At the r2SCAN meta-GGA level, VAu5Ga2 (space group Pmc21) shows a rigidity modulus of 18 GPa and an E of 51 GPa. At the r2SCAN meta-GGA level, NaAgMoO4 (space group C2/m) shows a rigidity modulus of 19.2 GPa and an E of 51 GPa. At the r2SCAN meta-GGA level, KGdPt6B2 (space group P6/mmm) shows a rigidity modulus of 31 GPa and an E of 76 GPa. At the DFT (PBE) level, YZrPd2 (space group Fm-3m) shows a rigidity modulus of 23 GPa and an E of 64 GPa. According to r2SCAN meta-GGA, Mn3GaN (space group Pm-3m) has a rigidity modulus of 67 GPa and an E of 165 GPa. According to r2SCAN meta-GGA, LiYSn (space group P6_3/mmc) has a rigidity modulus of 48 GPa and an E of 112 GPa. According to r2SCAN+rVV10, GdBiS3 (space group R3c) has a rigidity modulus of 20 GPa and an E of 54 GPa. At the r2SCAN meta-GGA level, YPt2Si (space group Pnma) shows a rigidity modulus of 53.6 GPa and an E of 144 GPa.